DFT results

We ran GGA-PBEsol on tetragonal Ta3Nb2Au (P4/mmm, no. 123) and found that its resistivity times mean free path, ρλ (in the basal plane) is 7.417 10⁻¹⁶ Ω m², its resistivity times mean free path, ρλ (along c) is 14.54 10⁻¹⁶ Ω m², its Poisson's ratio (Hill average) is 0.370, its longitudinal speed of sound in a polycrystal is 4.382 km/s, its transverse speed of sound in a polycrystal is 1.992 km/s and its elastic Debye temperature is 257.6 K.

We ran r2SCAN meta-GGA on tetragonal HfPtPd2 (P4/mmm, no. 123) and found that its resistivity times mean free path, ρλ (in the basal plane) is 59.23 10⁻¹⁶ Ω m² and its resistivity times mean free path, ρλ (along c) is 57.46 10⁻¹⁶ Ω m².

We ran r2SCAN meta-GGA on hexagonal PtRh (P-6m2, no. 187) and found that its resistivity times mean free path, ρλ (in the basal plane) is 4.190 10⁻¹⁶ Ω m² and its resistivity times mean free path, ρλ (along c) is 3.697 10⁻¹⁶ Ω m².

We ran GGA-PBEsol on CaRuIrSi2 (I-4m2) and found that its resistivity times mean free path, ρλ (in the basal plane) is 16.74 10⁻¹⁶ Ω m², its resistivity times mean free path, ρλ (along c) is 10.84 10⁻¹⁶ Ω m², its Poisson's ratio (Hill average) is 0.259, its longitudinal speed of sound in a polycrystal is 5.660 km/s, its transverse speed of sound in a polycrystal is 3.230 km/s and its elastic Debye temperature is 419.5 K.

When tetragonal HfTi2Ru (P4/mmm, no. 123) is calculated with r2SCAN meta-GGA, the resistivity times mean free path, ρλ (in the basal plane) is 8.465 10⁻¹⁶ Ω m² and the resistivity times mean free path, ρλ (along c) is 13.90 10⁻¹⁶ Ω m².

When tetragonal Ca2AgY (P4mm, no. 99) (using the Ca2MgY cell parameters) is calculated with r2SCAN meta-GGA, the resistivity times mean free path, ρλ (in the basal plane) is 20.06 10⁻¹⁶ Ω m².

We ran r2SCAN meta-GGA on La2SbTe (R-3m) and found that its resistivity times mean free path, ρλ (in the basal plane) is 21.51 10⁻¹⁶ Ω m² and its resistivity times mean free path, ρλ (along c) is 21.63 10⁻¹⁶ Ω m².

When tetragonal Ba2SrNa (P4mm, no. 99) is calculated with GGA-PBEsol, the resistivity times mean free path, ρλ (in the basal plane) is 24.24 10⁻¹⁶ Ω m², the resistivity times mean free path, ρλ (along c) is 50.34 10⁻¹⁶ Ω m², the Poisson's ratio (Hill average) is 0.276, the longitudinal speed of sound in a polycrystal is 2.299 km/s, the transverse speed of sound in a polycrystal is 1.279 km/s and the elastic Debye temperature is 113.2 K.